Simulation summary

amorphous InGaZnO_x (In/Ga/Zn molar ratio 3/1/1), In atom (neighbours O at 2.09, 2.11, 2.13 and 2.13 Å; nearest metal Ga at 3.39 Å; 2.12 Å from the defect) at an O vacancy (charge +1; the missing O was bonded to 3 In; nearest metals In at 2.1 Å, In at 2.1 Å, In at 2.1 Å, Ga at 3.5 Å and In at 3.8 Å) by r²SCAN (remark: a learned potential made the glass; this form is never the stable one in HSE06) → s-like net spin within the atom's PAW radius 0.018 electrons, p contribution to the atom's net spin in its projector augmented-wave (PAW) sphere 0.018 electrons, spin-up minus spin-down d occupation in the atom's PAW sphere 0.008 electrons
amorphous In-Ga-Zn oxide (In:Ga:Zn = 10:1:1), In atom (neighbours O at 2.08, 2.14, 2.17, 2.21, 2.27 and 2.31 Å; nearest metal In at 3.21 Å; 4.69 Å from the defect) at an O vacancy (charge +1; the missing O was bonded to 4 In; nearest metals In at 2.2 Å, In at 2.2 Å, In at 2.3 Å, In at 2.3 Å and In at 3.4 Å) by LAK on r2SCAN geometries (remark: a learned potential made the glass; it may ionize in a larger cell; this form is never the stable one in HSE06) → s-like net spin within the atom's PAW radius 0.005 electrons, p contribution to the atom's net spin in its projector augmented-wave (PAW) sphere 0.003 electrons, spin-up minus spin-down d occupation in the atom's PAW sphere 0.001 electrons
amorphous form of InGaZnO₄, O atom (neighbours Ga at 1.89 Å (which has 4 O), Zn at 1.93 Å (4 O), In at 2.02 Å (4 O); 3.0 Å from the defect) at an O vacancy holding one H (charge 0; as H on metal; the missing O was bonded to 2 In, 1 Ga and 1 Zn; nearest metals In at 1.9 Å, In at 2.1 Å, Zn at 2.2 Å, Ga at 3.3 Å and Ga at 3.4 Å) by HSE06 on r2SCAN geometries (remark: a learned potential made the glass; it may ionize in a larger cell; this form is never the stable one in HSE06) → s-like net spin within the atom's PAW radius 0.005 electrons, p contribution to the atom's net spin in its projector augmented-wave (PAW) sphere 0.051 electrons
amorphous InGaZnO_x (In/Ga/Zn molar ratio 4/2/3), In atom (neighbours O at 2.09, 2.11, 2.16, 2.18 and 2.20 Å; nearest metal In at 3.22 Å; 4.87 Å from the defect) at an O vacancy (charge +1; the missing O was bonded to 3 In; nearest metals In at 1.9 Å, In at 2.2 Å, In at 2.3 Å, Ga at 3.0 Å and Zn at 3.1 Å) by LAK on r2SCAN geometries (remark: a learned potential made the glass; it may ionize in a larger cell; this form is never the stable one in HSE06) → s-like net spin within the atom's PAW radius 0.004 electrons, p contribution to the atom's net spin in its projector augmented-wave (PAW) sphere 0.003 electrons, spin-up minus spin-down d occupation in the atom's PAW sphere 0.001 electrons
amorphous oxide of In and Ga in the atomic ratio 1:5, Ga atom (neighbours O at 1.87, 1.87 and 1.89 Å; nearest metal Ga at 3.19 Å; 1.9 Å from the defect) with the most spin in its sphere at an O vacancy (charge +1; the missing O was bonded to 1 In and 3 Ga; nearest metals Ga at 1.9 Å, Ga at 2.2 Å, Ga at 2.3 Å, In at 2.5 Å and Ga at 3.4 Å) by LAK on r2SCAN geometries (remark: a learned potential made the glass; this form is never the stable one in HSE06) → s-like net spin within the atom's PAW radius 0.112 electrons, p contribution to the atom's net spin in its projector augmented-wave (PAW) sphere 0.081 electrons, spin-up minus spin-down d occupation in the atom's PAW sphere 0.010 electrons
amorphous In-Ga-Zn oxide (In:Ga:Zn = 1:2:1), Ga atom (neighbours O at 1.86, 1.97 and 1.99 Å; nearest metal Zn at 3.16 Å; 1.67 Å from the defect) with the most spin in its sphere at an O vacancy (charge +1; the missing O was bonded to 3 Ga; nearest metals Ga at 1.7 Å, Ga at 2.7 Å, Ga at 3.2 Å, Zn at 3.3 Å and Zn at 3.4 Å) by HSE06 on r2SCAN geometries (remark: a learned potential made the glass; this form is never the stable one in HSE06) → s-like net spin within the atom's PAW radius 0.206 electrons, p contribution to the atom's net spin in its projector augmented-wave (PAW) sphere 0.114 electrons, spin-up minus spin-down d occupation in the atom's PAW sphere 0.005 electrons
amorphous form of Ga₂O₃, Ga atom (neighbours O at 1.87, 1.90, 1.92, 1.93 and 2.25 Å; nearest metal Ga at 3.01 Å; 3.04 Å from the defect) at interstitial H (charge 0; as H on metal; nearest metals Ga at 1.8 Å, Ga at 2.5 Å, Ga at 2.5 Å, Ga at 2.8 Å and Ga at 3.0 Å) by HSE06 on r2SCAN geometries (remark: a learned potential made the glass; this form is never the stable one in HSE06) → s-like net spin within the atom's PAW radius -0.001 electrons, p contribution to the atom's net spin in its projector augmented-wave (PAW) sphere -0.001 electrons, spin-up minus spin-down d occupation in the atom's PAW sphere 0.000 electrons
amorphous InGaZnO_x (In/Ga/Zn molar ratio 5/1/6), In atom (neighbours O at 2.07, 2.14, 2.19, 2.21, 2.22 and 2.42 Å; nearest metal Zn at 2.93 Å; 5.64 Å from the defect) at an O vacancy (charge +1; the missing O was bonded to 2 In and 2 Zn; nearest metals In at 2.0 Å, Zn at 2.1 Å, In at 2.2 Å, Zn at 2.6 Å and Ga at 3.6 Å) by LAK on r2SCAN geometries (remark: a learned potential made the glass; this form is never the stable one in HSE06) → s-like net spin within the atom's PAW radius 0.001 electrons, p contribution to the atom's net spin in its projector augmented-wave (PAW) sphere 0.002 electrons, spin-up minus spin-down d occupation in the atom's PAW sphere 0.001 electrons
amorphous oxide of Ga and Zn in the atomic ratio 2:1, O atom (neighbours Ga at 1.91 Å (which has 4 O), Ga at 1.94 Å (4 O), Ga at 1.96 Å (4 O); 2.22 Å from the defect) at an O vacancy (charge +1; the missing O was bonded to 3 Ga; nearest metals Ga at 1.6 Å, Ga at 1.8 Å, Ga at 1.9 Å, Ga at 3.3 Å and Zn at 3.5 Å) by LAK on r2SCAN geometries (remark: a learned potential made the glass; it may ionize in a larger cell; this form is never the stable one in HSE06) → s-like net spin within the atom's PAW radius 0.013 electrons, p contribution to the atom's net spin in its projector augmented-wave (PAW) sphere 0.047 electrons
amorphous In-Ga oxide (In:Ga = 1:2), O atom (neighbours Ga at 1.87 Å (which has 5 O), Ga at 1.95 Å (5 O), In at 2.11 Å (3 O); 3.83 Å from the defect) at an O vacancy holding one H (charge 0; as H on metal; the missing O was bonded to 1 In and 3 Ga; nearest metals Ga at 2.1 Å, In at 2.1 Å, Ga at 2.3 Å, Ga at 2.4 Å and Ga at 3.3 Å) by HSE06 on r2SCAN geometries (remark: a learned potential made the glass; this form is never the stable one in HSE06) → s-like net spin within the atom's PAW radius 0.005 electrons, p contribution to the atom's net spin in its projector augmented-wave (PAW) sphere 0.050 electrons
amorphous In-Ga-Zn oxide (In:Ga:Zn = 1:1:2), In atom (neighbours O at 2.10, 2.16, 2.18, 2.19, 2.20 and 2.34 Å; nearest metal Zn at 3.11 Å; 3.91 Å from the defect) at interstitial H (charge 0; as H on metal; nearest metals Zn at 1.7 Å, In at 1.8 Å, Zn at 2.7 Å, Ga at 3.3 Å and In at 3.4 Å) by LAK on r2SCAN geometries (remark: a learned potential made the glass; the structure isn't a minimum in HSE06; this form is never the stable one in HSE06) → s-like net spin within the atom's PAW radius -0.004 electrons, p contribution to the atom's net spin in its projector augmented-wave (PAW) sphere -0.004 electrons, spin-up minus spin-down d occupation in the atom's PAW sphere 0.003 electrons
amorphous In-Ga-Zn oxide (In:Ga:Zn = 1:4:1), H atom (neighbours Zn at 1.75 Å (which has 5 O), Ga at 2.13 Å (4 O); nearest O at 2.22 and 2.32 Å) with the most spin in its sphere at interstitial H (charge 0; as H on metal; nearest metals Zn at 1.7 Å, Ga at 2.1 Å, Ga at 2.6 Å, Ga at 2.7 Å and Ga at 3.1 Å) by r²SCAN (remark: a learned potential made the glass; this form is never the stable one in HSE06) → s-like net spin within the atom's PAW radius 0.260 electrons
amorphous oxide of Ga and Zn in the atomic ratio 1:1, Zn atom (neighbours O at 1.94, 1.94, 1.98 and 2.15 Å; H at 1.87 Å; nearest metal Ga at 2.98 Å; 1.87 Å from the defect) at interstitial H (charge 0; as H on metal; nearest metals Zn at 1.8 Å, Zn at 1.9 Å, Zn at 3.0 Å, Ga at 3.2 Å and Zn at 3.3 Å) by LAK on r2SCAN geometries (remark: a learned potential made the glass; the structure isn't a minimum in HSE06; this form is never the stable one in HSE06) → s-like net spin within the atom's PAW radius -0.011 electrons, p contribution to the atom's net spin in its projector augmented-wave (PAW) sphere -0.005 electrons, spin-up minus spin-down d occupation in the atom's PAW sphere 0.077 electrons
amorphous oxide of Ga and Zn in the atomic ratio 1:2, O atom (neighbours Ga at 1.87 Å (which has 4 O), Zn at 1.98 Å (4 O), Zn at 2.03 Å (4 O), Zn at 2.15 Å (4 O); 2.49 Å from the defect) at interstitial H (charge 0; as H on metal; nearest metals Zn at 1.7 Å, Zn at 1.9 Å, Zn at 2.9 Å, Zn at 3.0 Å and Ga at 3.1 Å) by r²SCAN (remark: a learned potential made the glass; this form is never the stable one in HSE06) → s-like net spin within the atom's PAW radius 0.005 electrons, p contribution to the atom's net spin in its projector augmented-wave (PAW) sphere 0.092 electrons
amorphous InGaZnO_x (In/Ga/Zn molar ratio 1/3/6), O atom (neighbours Ga at 1.81 Å (which has 3 O), Ga at 2.07 Å (5 O), In at 2.16 Å (5 O), Zn at 2.34 Å (5 O); 3.1 Å from the defect) at an O vacancy (charge +1; the missing O was bonded to 2 Ga and 1 Zn; nearest metals Ga at 1.6 Å, Ga at 1.8 Å, Zn at 2.5 Å, Ga at 3.4 Å and Zn at 3.5 Å) by LAK on r2SCAN geometries (remark: a learned potential made the glass; this form is never the stable one in HSE06) → s-like net spin within the atom's PAW radius 0.002 electrons, p contribution to the atom's net spin in its projector augmented-wave (PAW) sphere 0.068 electrons
amorphous InGaZnO_x (In/Ga/Zn molar ratio 1/3/2), In atom (neighbours O at 2.01, 2.04, 2.06 and 2.10 Å; nearest metal Zn at 2.88 Å; 4.49 Å from the defect) at an O vacancy (charge +1; the missing O was bonded to 2 Ga and 1 Zn; nearest metals Ga at 1.7 Å, Zn at 2.9 Å, Ga at 3.0 Å, Ga at 3.1 Å and Ga at 3.3 Å) by HSE06 on r2SCAN geometries (remark: a learned potential made the glass; this form is never the stable one in HSE06) → s-like net spin within the atom's PAW radius 0.008 electrons, p contribution to the atom's net spin in its projector augmented-wave (PAW) sphere 0.004 electrons, spin-up minus spin-down d occupation in the atom's PAW sphere 0.000 electrons